Task: estimate the OFR2 result for the La-Au-Zn compound LaAu2Zn2 in Fmmm, #69.
Answer: calculated energy band gap 0.00 eV

Task: estimate the hybrid DFT (HSE06) result for the barium magnesium zinc germanide Ba2MgZnGe2 in P-4m2, #115.
Answer: calculated energy band gap 0.00 eV

Q: What does GW (G₀W₀@HSE06) give for potassium metaborate in C2/m, #12?
A: The calculated energy band gap is 8.37 eV.

Task: estimate the hybrid DFT (HSE06) result for thallous nitrate in R3m, #160.
Answer: calculated energy band gap 4.95 eV

Q: What does hybrid DFT (HSE06) give for Al3P2Sb in P-4m2, #115?
A: The calculated energy band gap is 1.24 eV.

Q: What does PBEsol+DMFT give for LaCoGa5 in P4/mmm?
A: The calculated energy band gap is 0.00 eV.

Task: estimate the TPSS result for the Ni-Rh-Al compound NiRh3Al6 in Amm2, #38.
Answer: calculated energy band gap 0.00 eV

Q: What does hybrid DFT (HSE06) give for Ba4Se3Te in I4/mmm, #139?
A: The calculated energy band gap is 2.67 eV.

Q: What does HSE12s give for CGeTiZr in P-6m2, #187?
A: The calculated energy band gap is 0.00 eV.

Task: estimate the hybrid DFT (HSE06) result for the Y-Pt-Cu compound Y2Pt3Cu in R-3m, #166.
Answer: calculated energy band gap 0.00 eV

Task: estimate the DD-r2SCANH result for the indium gallium aluminum phosphide InGa2AlP4 in Amm2, #38.
Answer: calculated energy band gap 2.00 eV

Task: estimate the DFT-LDA result for TaAuNi2 in I4/mmm (on the lattice of TaRhNi2).
Answer: calculated energy band gap 0.00 eV